PBEsol gives Zn on the Fe site in FeCoNi (I4mm) (11.1% Zn doping) an average DOS within approximately ±0.4 eV of the Fermi level of 1.089 states/eV per atom, a spin polarization P close to the Fermi level of -52.04 %, a total spin moment ms of the cell of 39.67 Bohr magnetons and a largest atomic spin magnetic moment of 2.475 Bohr magnetons.